Calculated properties

| Compound | Symmetry | Case | Functional | Result |
|---|---|---|---|---|
| Rh2O3(II) | - | (100)-oriented surface, top layer O, then Rh | r²SCAN | surface energy per unit area 1.57 J/m^2 |
| orthorhombic K2ZnCl4 | Pna21 | (110)-oriented surface, top layer 2 Cl, then K | r2SCAN+rVV10 | surface energy per unit area 0.25 J/m^2 |
| Ge2S3 | Pnma | O on S's site, site 4c at 0.27 0.25 0.71, in the growth that favours it most | r2SCAN+rVV10 with HSE06 band edges | formation energy at the VBM for charge state 0 0.62 eV |
| BaSnO2 | P21/c | (100) surface, ending in O over Sn and O, from the bulk band edges | HSE | ionization potential 5.57 eV |